Computed values

[r²SCAN] Cs₂F₅HgRb (Pmc2₁, no. 26): calculated least direct gap = 2.85 eV
[HSE06] NaBrF2 (I-42d): calculated least direct gap = 4.16 eV